First-principles data

InGaZnO₄ in the amorphous state, Zn atom (bonded to 4 O; to 5 O without the defect; 3.72 Å from the defect) at an O vacancy (charge +2; the missing O was bonded to 2 In, 1 Ga and 1 Zn; nearest metals Ga at 2.1 Å, In at 2.4 Å, Zn at 2.6 Å, In at 2.8 Å and Zn at 3.2 Å); r²SCAN (remark: not checked against measurements; a learned potential made the glass; includes a lasting rearrangement of the glass; without the cell's charged background, about 0.2 eV higher per unit of positive charge; with the core hole its sign may differ); initial-state Zn 1s binding-energy shift (relative to its element's mean in the defect-free film): -0.03 eV; initial-state Zn 1s binding-energy shift (relative to the same atom without the defect): 0.14 eV